Calculated properties

At the ωB97M-V/SMD//B3LYP-D4 with 12 explicit outer waters plus a DLPNO-CCSD(T) correction found without them level, the aqueous equilibrium [Ta(OH)3(H2O)3]²⁺ ⇌ [Ta(OH)4(H2O)2]⁺ + H⁺ (remark: the same calculation in ωB97M-V/SMD missed its lab check; the method's mean absolute error on like measurements is 1.9 log units) shows a −log K_a at 25 °C of 0.3.
At the PBE0-D3(BJ)/SMD//B3LYP-D4 with no outer waters and a literature proton hydration energy level, the aqueous-phase deprotonation step [NiCl2(H2O)4] → [NiCl2(OH)(H2O)3]⁻ + H⁺ (remark: the same calculation in ωB97M-V/SMD missed its lab check; the method's mean absolute error on like measurements is 4.1 log units) shows a −log K_a at 25 °C of 15.9.
At the ωB97M-V/C-PCM//B3LYP-D4 with no outer waters and a literature proton hydration energy level, the aqueous-phase conversion of [Co(C2H7O7P2)(H2O)4]⁺ to [Co(C2H6O7P2)(H2O)4] with release of H⁺ (ligand, in any protonation state: 1-hydroxyethane-1,1-diphosphonate) (remark: the same calculation in ωB97M-V/SMD missed its lab check) shows a −log K_a at 25 °C of -4.2.
At the ωB97M-V/C-PCM//B3LYP-D4 with no outer waters and a literature proton hydration energy level, the aqueous-phase deprotonation [ScCl(H2O)7]²⁺ → [ScCl(OH)(H2O)4]⁺ + H⁺ + 2 H2O (remark: the same calculation in ωB97M-V/SMD missed its lab check) shows a −log K_a at 25 °C of -6.4.
At the PBE0-D3(BJ)/SMD//B3LYP-D4 with no outer waters and a literature proton hydration energy level, the aqueous equilibrium [MoO(OH)4]⁻ + H2O ⇌ [MoO(OH)5]²⁻ + H⁺ (remark: the same calculation in ωB97M-V/SMD missed its lab check; the method's mean absolute error on like measurements is 4.1 log units) shows a −log K_a at 25 °C of 26.1.
According to ωB97M-V/C-PCM//B3LYP-D4 with no outer waters and a literature proton hydration energy, the aqueous-phase deprotonation step [Ta(HPO4)(OH)3(H2O)2] → [Ta(HPO4)(OH)4(H2O)]⁻ + H⁺ (ligand, in any protonation state: phosphate) (remark: the same calculation in ωB97M-V/SMD missed its lab check) has a −log K_a at 25 °C of -2.4.
At the PBE0-D3(BJ)/SMD//B3LYP-D4 with 12 explicit outer waters level, the aqueous-phase deprotonation step [WO2F2(H2O)2] → [WO2F2(OH)(H2O)]⁻ + H⁺ (remark: the same calculation in ωB97M-V/SMD missed its lab check; the method's mean absolute error on like measurements is 2.2 log units) shows a −log K_a at 25 °C of 1.8.
According to r²SCAN-D4/SMD//B3LYP-D4 with no outer waters and a literature proton hydration energy, the aqueous equilibrium [Ge(C6H5O7)(OH)2(H2O)]⁻ ⇌ [Ge(C6H4O7)(OH)2(H2O)]²⁻ + H⁺ (ligand, in any protonation state: citrate) (remark: the same calculation in ωB97M-V/SMD missed its lab check; the method's mean absolute error on like measurements is 4.0 log units) has a −log K_a at 25 °C of 6.6.
According to ωB97M-V/SMD//B3LYP-D4 with 12 explicit outer waters, the aqueous-phase reaction H2CO3 = HCO3⁻ + H⁺ (ligand, in any protonation state: carbonate) (remark: the method's mean absolute error on like measurements is 1.1 log units) has a −log K_a at 25 °C of 3.8 and a standard molar Gibbs energy of reaction at 25 °C of 21.6 kJ/mol.
According to r²SCAN-D4/SMD//B3LYP-D4 with 12 explicit outer waters, the dissociation of [GeF4(OH)(H2O)]⁻ into [GeF4(OH)2]²⁻ and H⁺ in water (remark: the same calculation in ωB97M-V/SMD missed its lab check; the method's mean absolute error on like measurements is 2.6 log units) has a −log K_a at 25 °C of 4.8.
At the r²SCAN-D4/SMD//B3LYP-D4 with no outer waters and a literature proton hydration energy level, the conversion of [Al(OH)3(H2O)2] to [Al(OH)4]⁻ in water by H⁺ dissociation coupled with H2O elimination (remark: the same calculation in ωB97M-V/SMD missed its lab check; the method's mean absolute error on like measurements is 4.0 log units) shows a −log K_a at 25 °C of 2.7.
According to PBE0-D3(BJ)/SMD//B3LYP-D4 with no outer waters and a literature proton hydration energy, the dissociation of [Ru(C4H4O6)(H2O)4]⁺ into [Ru(C4H3O6)(H2O)3], H2O and H⁺ in water (ligand, in any protonation state: L-tartrate) (remark: the same calculation in ωB97M-V/SMD missed its lab check; the method's mean absolute error on like measurements is 4.1 log units) has a −log K_a at 25 °C of -2.2.
At the r²SCAN-D4/SMD//B3LYP-D4 with no outer waters and a literature proton hydration energy level, aqueous-phase dissociation according to [Ce(C6H4O2)(H2O)7]⁺ ⇄ H⁺ + [Ce(C6H4O2)(OH)(H2O)4] + 2 H2O (ligand, in any protonation state: catecholate) (remark: the same calculation in ωB97M-V/SMD missed its lab check; the method's mean absolute error on like measurements is 4.0 log units; Ce's f orbital was held fixed, which can move it by several kJ/mol) shows a −log K_a at 25 °C of 11.4.
According to ωB97M-V/SMD//B3LYP-D4 with no outer waters and a literature proton hydration energy, H⁺ release in aqueous medium ([Ti(C2H3O2)(OH)3(H2O)] + H2O ⇄ [TiO(C2H3O2)(OH)2(H2O)2]⁻ + H⁺) (ligand, in any protonation state: acetate) (remark: this method missed its lab check; the method's mean absolute error on like measurements is 4.1 log units) has a −log K_a at 25 °C of 8.1 and a standard molar Gibbs energy of reaction at 25 °C of 46.1 kJ/mol.
At the PBE0-D3(BJ)/SMD//B3LYP-D4 with no outer waters and a literature proton hydration energy level, the loss of H⁺ from [Cr(OH)(H2O)5]²⁺ to form [Cr(OH)2(H2O)4]⁺ in aqueous solution (remark: the same calculation in ωB97M-V/SMD missed its lab check; the method's mean absolute error on like measurements is 4.1 log units) shows a −log K_a at 25 °C of 2.3.
At the r²SCAN-D4/SMD//B3LYP-D4 with 12 explicit outer waters level, the aqueous equilibrium [Sb(C6H4O2)(OH)(H2O)] ⇌ [Sb(C6H4O2)(OH)2]⁻ + H⁺ (ligand, in any protonation state: catecholate) (remark: the same calculation in ωB97M-V/SMD missed its lab check; the method's mean absolute error on like measurements is 2.6 log units) shows a −log K_a at 25 °C of 4.2.
At the ωB97M-V/SMD//B3LYP-D4 with 12 explicit outer waters level, the loss of H⁺ from [V(H2O)6]²⁺ to form [V(OH)(H2O)5]⁺ in aqueous solution (remark: this method missed its lab check; the method's mean absolute error on like measurements is 1.6 log units) shows a −log K_a at 25 °C of 8.3 and a standard molar Gibbs energy of reaction at 25 °C of 47.7 kJ/mol.
According to r²SCAN-D4/SMD//B3LYP-D4 with 12 explicit outer waters, the aqueous-phase deprotonation step [Cr(OH)3(H2O)3] → [Cr(OH)4(H2O)2]⁻ + H⁺ (remark: the same calculation in ωB97M-V/SMD missed its lab check; the method's mean absolute error on like measurements is 2.6 log units) has a −log K_a at 25 °C of 6.7.
According to LC-ωPBE-D3(BJ)/SMD//B3LYP-D4 with no outer waters and a literature proton hydration energy, the conversion of [Sb(H2PO4)(OH)2(H2O)2] to [Sb(HPO4)(OH)2(H2O)]⁻ in water by H⁺ dissociation coupled with H2O elimination (ligand, in any protonation state: phosphate) (remark: the same calculation in ωB97M-V/SMD missed its lab check; the method's mean absolute error on like measurements is 4.1 log units) has a −log K_a at 25 °C of 4.2.
According to r²SCAN-D4/SMD//B3LYP-D4 with no outer waters and a literature proton hydration energy, the aqueous equilibrium [In(C2H3O2)(H2O)5]²⁺ ⇌ [In(C2H3O2)(OH)(H2O)4]⁺ + H⁺ (ligand, in any protonation state: acetate) (remark: the same calculation in ωB97M-V/SMD missed its lab check; the method's mean absolute error on like measurements is 4.0 log units) has a −log K_a at 25 °C of 1.2.
According to ωB97M-V/SMD//B3LYP-D4 with no outer waters and a literature proton hydration energy, the dissociation of [Fe(OH)3(H2O)]⁻ into [Fe(OH)4]²⁻ and H⁺ in water (remark: this method missed its lab check; the method's mean absolute error on like measurements is 4.1 log units) has a −log K_a at 25 °C of 16.1 and a standard molar Gibbs energy of reaction at 25 °C of 91.8 kJ/mol.
At the r²SCAN-D4/SMD//B3LYP-D4 with 12 explicit outer waters level, the dissociation of [Cu(C2H7O7P2)(H2O)4]⁺ into [Cu(C2H6O7P2)(H2O)3], H2O and H⁺ in water (ligand, in any protonation state: 1-hydroxyethane-1,1-diphosphonate) (remark: the same calculation in ωB97M-V/SMD missed its lab check; the method's mean absolute error on like measurements is 2.6 log units; a structure keeps a stray imaginary mode) shows a −log K_a at 25 °C of -3.0.
At the ωB97M-V/SMD//B3LYP-D4 with no outer waters and a literature proton hydration energy level, the aqueous equilibrium [Ti(H2O)7]⁴⁺ ⇌ [Ti(OH)(H2O)5]³⁺ + H2O + H⁺ (remark: this method missed its lab check; the method's mean absolute error on like measurements is 4.1 log units) shows a −log K_a at 25 °C of -25.8 and a standard molar Gibbs energy of reaction at 25 °C of -147.4 kJ/mol.
At the PBE0-D3(BJ)/SMD//B3LYP-D4 with no outer waters and a literature proton hydration energy level, the conversion of [MoO2(H3SiO4)2(H2O)2] to [MoO2(H3SiO4)2(OH)]⁻ in water by H⁺ dissociation coupled with H2O elimination (ligand, in any protonation state: silicate) (remark: the same calculation in ωB97M-V/SMD missed its lab check; the method's mean absolute error on like measurements is 4.1 log units) shows a −log K_a at 25 °C of 3.4.